crystal; space group; theory; remark; result
orthorhombic HfZr3Ga2; Fmm2; MACE-MPA-0 (machine-learned potential); -; "VRH shear modulus G 43.48 GPa; VRH Young's modulus 113.8 GPa; Poisson's ratio (Hill) 0.309; aggregate compressional wave velocity VP 4.394 km s⁻¹; vt (polycrystal) 2.311 km s⁻¹; Debye temperature from elastic constants 282.9 K"
hexagonal TaV2C3; P-6m2; SevenNet-l3i5 (machine-learned potential); -; "VRH shear modulus G 149.3 GPa; VRH Young's modulus 383.4 GPa; C11 492.4 GPa; C12 238.1 GPa; C13 118.0 GPa; C33 740.6 GPa"
orthorhombic Cs2CoRhS4; Imm2; PET-OMat-S (machine-learned potential); doubtful: it relaxed to a cell whose proportions differ from the given one's by over 8%; "VRH shear modulus G 7.97 GPa; VRH Young's modulus 21.18 GPa; highest Gamma-point phonon wavenumber of the calculated cell 398.2 1/cm; formation energy referenced to the Immm phases of CsCoS2 and CsRhS2 -0.859 meV atom⁻¹; Poisson's ratio (Hill) 0.329; aggregate compressional wave velocity VP 2.814 km s⁻¹"
TaPt2Al; P4/mmm; PET-OMat-S (machine-learned potential); -; "VRH shear modulus G 78.81 GPa; VRH Young's modulus 210.2 GPa; C11 309.5 GPa; C12 142.7 GPa; C13 179.8 GPa; C33 273.6 GPa"
InYSn2; P4/mmm; PET-MAD-S 1.6 (machine-learned potential); -; "VRH shear modulus G 15.78 GPa; VRH Young's modulus 43.04 GPa; C11 61.23 GPa; C12 50.36 GPa; C13 41.84 GPa; C33 85.78 GPa"
rhombohedral ScSiSe3; R-3; PET-OMAD-S+D3(BJ) (machine-learned potential); -; "VRH shear modulus G 26.70 GPa; VRH Young's modulus 66.15 GPa; C11 110.3 GPa; C12 25.30 GPa; C13 19.14 GPa; C33 54.67 GPa"
monoclinic KNaIn2Br4; P2/m; PET-OMAD-S (machine-learned potential); -; "VRH shear modulus G 8.10 GPa; VRH Young's modulus 21.18 GPa; highest Gamma-point phonon wavenumber of the calculated cell 140.2 1/cm; Poisson's ratio (Hill) 0.307; aggregate compressional wave velocity VP 2.744 km s⁻¹; vt (polycrystal) 1.447 km s⁻¹"
tetragonal TiW2Al2; P4/mbm; MACE-MPA-0 (machine-learned potential); -; "VRH shear modulus G 118.5 GPa; VRH Young's modulus 308.4 GPa; C11 371.9 GPa; C12 197.7 GPa; C13 203.7 GPa; C33 375.2 GPa"
orthorhombic B2NP; Pmc2_1; PET-OMAD-S (machine-learned potential); -; "VRH shear modulus G 200.0 GPa; VRH Young's modulus 461.1 GPa; Poisson's ratio (Hill) 0.153; calculated Vickers hardness (empirical relation) 30.20 GPa; aggregate compressional wave velocity VP 12.32 km s⁻¹; vt (polycrystal) 7.888 km s⁻¹"
tetragonal Cs2PbCl4Br2; I4/mmm; PET-MAD-S 1.6 (machine-learned potential); -; "VRH shear modulus G 6.26 GPa; VRH Young's modulus 15.96 GPa; C11 19.30 GPa; C12 5.88 GPa; C13 9.41 GPa; C33 17.97 GPa"
orthorhombic Sn3ZnSe4; Amm2; PET-OMat-S (machine-learned potential); -; "VRH shear modulus G 11.71 GPa; VRH Young's modulus 30.73 GPa; Poisson's ratio (Hill) 0.312; aggregate compressional wave velocity VP 2.775 km s⁻¹; vt (polycrystal) 1.452 km s⁻¹; Debye temperature from elastic constants 160.1 K"
rhombohedral CsMgZnBO3Br2; R3; SevenNet-l3i5 (machine-learned potential); -; "VRH shear modulus G 10.52 GPa; VRH Young's modulus 27.70 GPa; C11 66.14 GPa; C12 26.12 GPa; C13 13.75 GPa; C33 23.26 GPa"
CdMg3O4; Cmmm; DFT (r2SCAN); -; "VRH shear modulus G 99.26 GPa; VRH Young's modulus 247.4 GPa; Poisson's ratio (Hill) 0.246; aggregate compressional wave velocity VP 7.674 km s⁻¹; vt (polycrystal) 4.454 km s⁻¹"
monoclinic LiTa2NbO8; Cm; DFT (PBEsol); -; "VRH shear modulus G 50.55 GPa; VRH Young's modulus 133.8 GPa; highest Gamma-point phonon wavenumber of the calculated cell 949.8 1/cm; formation energy referenced to the Cm phases of LiNb3O8 and LiTa3O8 7.554 meV atom⁻¹; Poisson's ratio (Hill) 0.323; aggregate compressional wave velocity VP 5.612 km s⁻¹"
rhombohedral AlH3; R-3c; DFT (r2SCAN); -; "VRH shear modulus G 49.61 GPa; VRH Young's modulus 104.0 GPa; C11 89.50 GPa; C12 -14.18 GPa; C13 21.99 GPa; C33 130.4 GPa"
monoclinic AuP2; P2_1/c; PET-MAD-S 1.6 (machine-learned potential); -; "VRH shear modulus G 36.53 GPa; VRH Young's modulus 95.46 GPa; Poisson's ratio (Hill) 0.307; aggregate compressional wave velocity VP 4.179 km s⁻¹; vt (polycrystal) 2.206 km s⁻¹; Debye temperature from elastic constants 274.7 K"
cubic V7Rh; Im-3m; MACE-MPA-0 (machine-learned potential); -; "VRH shear modulus G 59.28 GPa; VRH Young's modulus 161.9 GPa; C11 301.4 GPa; C12 151.3 GPa; C44 50.61 GPa; Poisson's ratio (Hill) 0.366"
Ti2PdNi3Al2; P-4m2; PET-OMat-S (machine-learned potential); -; "VRH shear modulus G 47.53 GPa; VRH Young's modulus 129.8 GPa; C11 245.4 GPa; C12 87.27 GPa; C13 147.1 GPa; C33 190.1 GPa"
rhombohedral KAlSbH; R3m; PET-MAD-S 1.6 (machine-learned potential); -; "VRH shear modulus G 16.74 GPa; VRH Young's modulus 41.75 GPa; C11 64.46 GPa; C12 20.54 GPa; C13 9.62 GPa; C33 45.70 GPa"
MgYIr4; F-43m; PET-OMat-S (machine-learned potential); -; "VRH shear modulus G 70.12 GPa; VRH Young's modulus 188.0 GPa; C11 252.9 GPa; C12 168.1 GPa; C44 98.21 GPa; Poisson's ratio (Hill) 0.341"
tetragonal Ba2PbSrO4; P4/mmm; SevenNet-l3i5 (machine-learned potential); -; "VRH shear modulus G 39.01 GPa; VRH Young's modulus 99.58 GPa; highest Gamma-point phonon wavenumber of the calculated cell 252.6 1/cm; Poisson's ratio (Hill) 0.276; aggregate compressional wave velocity VP 4.398 km s⁻¹; vt (polycrystal) 2.445 km s⁻¹"
monoclinic Ba2O2Te; C2/m; MACE-MPA-0 (machine-learned potential); -; "VRH shear modulus G 22.64 GPa; VRH Young's modulus 58.33 GPa; Poisson's ratio (Hill) 0.288; aggregate compressional wave velocity VP 3.739 km s⁻¹; vt (polycrystal) 2.039 km s⁻¹; Debye temperature from elastic constants 227.1 K"
tetragonal Nb4WCr; P4/mmm; SevenNet-l3i5 (machine-learned potential); -; "VRH shear modulus G 28.94 GPa; VRH Young's modulus 82.77 GPa; C11 259.6 GPa; C12 172.5 GPa; C13 167.9 GPa; C33 241.1 GPa"
tetragonal Al3AsSb2; P-4m2; PET-OMAD-S (machine-learned potential); -; "VRH shear modulus G 30.14 GPa; VRH Young's modulus 76.47 GPa; C11 100.5 GPa; C12 23.33 GPa; C13 41.76 GPa; C33 81.07 GPa"